Calculated properties

We ran r2SCAN on orthorhombic Rb₂KTaSe₄ (space group Fddd, No. 70) and found that its crystallographic density Dx is 3.72 g/cc and its E_coh per atom is 3.84 eV/atom.

We ran r2SCAN on cubic CaCu₃Rh₄O₁₂ (space group Im3̄, No. 204) and found that its total magnetic moment per atom is 0.05 μ_B/atom.

We ran PBE on TbOsB2 (space group Pnma) and found that its crystallographic density Dx is 12.20 g/cc, its E_compound − E_competing phases is -5 meV/atom and its Fermi-level density of states is 0.44 per eV per atom.

We ran r2SCAN on orthorhombic W₂RhIr₂B₅ (space group Imm2, No. 44) and found that its total magnetic moment per atom is 0.00 μ_B/atom.

We ran r2SCAN+rVV10 on monoclinic CuHgO₂ (space group C2/m, No. 12) and found that its total magnetic moment per atom is 0.00 μ_B/atom.

When triclinic Na₂MgBeH₆ (space group P1̄, No. 2) is calculated with r2SCAN, the V/N is 11.5 Å³ per atom.

When orthorhombic Np₃Ir₄Ge₄ (space group Immm, No. 71) is calculated with r2SCAN, the V/N is 18.4 Å³ per atom.

We ran r2SCAN on hexagonal Na₂MgTl₆ (space group P6₃/mcm, No. 193) and found that its V/N is 28.1 Å³ per atom.